Computed values

[r2SCAN ΔSCF on r2SCAN+rVV10 geometries] hydroxylated monoclinic HfO2(-111), with 2.3 terminal OH and 2.3 bridging OH per nm², Hf atom (bonded to 4 N, and to O of the surface) of intact adsorbed Hf(NEt2)4, coverage 0.57 per nm² (remark: not checked against measurements; at best metastable, as a reacted form is lower; less sure for a transition metal in a compound): core-level Hf 4f7/2 binding-energy shift (relative to Hf bonded to 4 N in gaseous Hf(NEt2)4) = -0.15 eV, initial-state part of the Hf 4f7/2 shift (relative to Hf bonded to 4 N in gaseous Hf(NEt2)4) = 0.67 eV, final-state (screening) part of the Hf 4f7/2 shift (relative to Hf bonded to 4 N in gaseous Hf(NEt2)4) = -0.82 eV